Calculated properties

We ran PBEsol+SOC on AgTbTe₂(100) surface in P4̄2₁m (slab thickness = 3.5 Å) (remark: not the ground state) and found that its electron work function is 4.9 eV.
When AuPdSb₂(101̄0) surface in P3̄m1 (slab thickness = 11.1 Å) is calculated with LDA+SOC, the electron work function is 4.7 eV.
When AuMnO₃(100) surface in P2₁/m (slab thickness = 13.3 Å) is calculated with r2SCAN+rVV10 (remark: not the ground state), the electron work function is 5.6 eV.
When a (110)-oriented slab of AgMg₃Sr₄ (slab thickness of about 11 Å, surface indexed in the ordered cell) is calculated with DFT (r2SCAN), the electron work function is 2.8 eV.
We ran hybrid DFT (HSE06) on Sc₄S(101̄1) surface in R3̄m (slab thickness = 5.8 Å) (remark: doubtful: the cells may differ in a second way, such as a distortion that only some of them made, so their differences needn't come from the stated change) and found that its electron work function is 3.4 eV.
We ran DFT (r2SCAN) on a (100)-oriented slab of PtCo₂Si₂ (slab thickness of about 13 Å, surface indexed in the ordered cell) and found that its electron work function is 4.9 eV.
We ran DFT (r2SCAN) on a (101) film of Pt4Ag (about 10 Å thick ({531} on the underlying cubic axes), with Pd for the outermost Pt) and found that its electron work function is 4.7 eV.
When the (010) surface of Ru2PtCuAl2 in Cmmm (12.6 Å film) is calculated with DFT (PBEsol), the electron work function is 5.0 eV.